First-principles data

When ordered AlP0.4As0.2Sb0.4 (R3m, No. 160) ((0001) plane strained biaxially by -1%) is calculated with HISS+SOC, the calculated energy band gap is 0.8 eV. When Sr2OIBr (Ima2, No. 46) ((100) plane strained biaxially by +1.5%) is calculated with HSE06 hybrid DFT, the calculated energy band gap is 4.6 eV. We ran PBEsol+D3(BJ)-ATM on ordered Cd0.25Zn0.75S0.75Se0.25 (Pmm2, No. 25) and found that its calculated energy band gap is 1.5 eV. We ran mBJ on AlB2PAs2 (Imm2) and found that its calculated energy band gap is 1.4 eV. We ran GW (G₀W₀@r2SCAN) on SiSn (Pmm2) and found that its calculated energy band gap is 0.9 eV. We ran HSE06 hybrid DFT on Ni2AuGa (Cmmm) and found that its calculated energy band gap is 0.0 eV. We ran revM06 on ordered In0.25Ga0.5Al0.25As (I-42m, No. 121) and found that its calculated energy band gap is 2.8 eV. When Te2SeSO8 (Cm, No. 8) (+3% biaxial strain parallel to (010), zero out-of-plane strain) is calculated with PBEsol+D3(BJ), the calculated energy band gap is 2.9 eV. We ran HSE06 hybrid DFT on HfFeNiSi2 (I-4m2, No. 119) (uniaxial ε_[001] = -2.4%, ε⊥ = 0) and found that its calculated energy band gap is 0.0 eV. When CdI2-type VTe2 ((0001) plane strained biaxially by -1.5%) is calculated with HSE12s, the calculated energy band gap is 0.0 eV. We ran HSE06 hybrid DFT on W2Mo (Fmmm, No. 69) and found that its calculated energy band gap is 0.0 eV. We ran SOGGA on BaCu2AsP (I4mm, No. 107) and found that its calculated energy band gap is 0.0 eV. When Al5As2P3 (R3m) (-1.5% biaxial strain in the (0001) plane) is calculated with r2SCAN meta-GGA, the calculated energy band gap is 1.5 eV. When InPtPd2 (P4/mmm) is calculated with PBEsol+DMFT, the calculated energy band gap is 0.0 eV. We ran HSE06 hybrid DFT on ZrVP (P-62m, No. 189) (using the ZrMoP cell parameters) and found that its calculated energy band gap is 0.0 eV. We ran DD-r2SCANH on LiCd2InSe4 (I-42m, No. 121) and found that its calculated energy band gap is 2.6 eV. We ran HSE06 hybrid DFT on CdSbP (C2, No. 5) (uniaxial ε_[100] = +1.5%, ε⊥ = 0) and found that its calculated energy band gap is 0.7 eV. When BaBi2O4 (C2/m, No. 12) ((100) plane strained biaxially by +1.2%) is calculated with HSE06+D3(BJ), the calculated energy band gap is 3.7 eV. When TiV2TaC4 (R3m) is calculated with optB88-vdW, the calculated energy band gap is 0.0 eV. When ordered Ga0.5Al0.5Sb (R3m, No. 160) is calculated with DFT-LDA, the calculated energy band gap is 0.0 eV. When 2H-Ge (+1.5% [0001]/[11-20] shear strain) is calculated with B1WC, the calculated energy band gap is 0.5 eV. When TlIn3F4 (I4mm) is calculated with HSE06 hybrid DFT, the calculated energy band gap is 1.7 eV. We ran DD-r2SCANH on Na2PdH6 (Fm-3m, No. 225) (+1% uniaxial deformation along [001]) and found that its calculated energy band gap is 5.1 eV. As measured, unstrained Sb2Se3 (Pnma) has a band gap of 1.15 eV. We ran SOGGA11 on orthorhombic Sb2Se3 (Pnma) (-3% biaxial strain in the (100) plane) and found that its calculated energy band gap is 0.9 eV.